Simulation summary

We ran r2SCAN on the (11-21) surface of Mg6GaSn2 (P-62m) and found that its surface energy σ is 0.7 J m⁻².

When tin-site vanadium in Be2SnSiAs4 (I-4, no. 82) is calculated with the study of a defect (r²SCAN, against HSE06's band edges), the E_form (mid-gap Fermi level, growth conditions favoring the defect) is 1.10 eV and the defect formation energy E_f (most stable site, EF at mid-gap, growth conditions favoring the defect) is 1.10 eV.

We ran r2SCAN on the (01-11) surface plane of Ni2Ga3 (P-3m1, no. 164) (no spin) and found that its surface energy σ is 1.4 J m⁻².

When Y4As3 (R-3m, no. 166) is calculated with r2SCAN, the volume per atom is 27 A^3/atom.

We ran r2SCAN on melilite-type Ba2MgGe2O7 and found that its volume per atom is 16 A^3/atom.

When In in dilute solid solution in Rh7Ir3 (C2/m, no. 12) is calculated with r2SCAN, the dilute heat of solution of In is -0.72 eV, the In dissolution enthalpy under solute-saturated conditions is 0.30 eV and the In solute misfit volume ΔV is 4.7 Å^3.

When BiZn2FeTi2(PO4)6 (R3, no. 146) is calculated with r²SCAN+U (remark: the magnetic order is undecided), the maximum local moment m_max is 4.00 μB, the saturation magnetic polarisation Js is 0.13 T and the energy of the lowest non-ferromagnetic order relative to the ferromagnetic state is 0.0 meV per magnetic atom.

When MgB7 (Imma, no. 74) is calculated with the study of doping limits (r²SCAN, against HSE06's band edges), the p-type Fermi level limit above Ev is -0.03 eV and the n-type doping limit below the conduction band minimum is 0.26 eV.

We ran r²SCAN+rVV10 on stannite-type Cu2ZnGeSe4 and found that its D_calc is 5.62 g cm⁻³, its energy above the lowest-energy combination of other phases is 9 meV/atom and its cohesive energy is 3.52 eV/atom. In the lab, it shows a density of 5.52 g/cm³ (stannite, X-ray).

We ran r2SCAN on the (10-1) surface of LaMg3Rh (P21/m) and found that its work function Φ is 3.1 eV.

When Ca2CrSbO6 (P21/c) is calculated with r²SCAN+U, the volume per atom is 11 A^3/atom.

We ran r²SCAN+rVV10 on BaPd3Sn (Imma, no. 74) and found that its modulus of rigidity is 29 GPa and its tensile modulus is 76 GPa.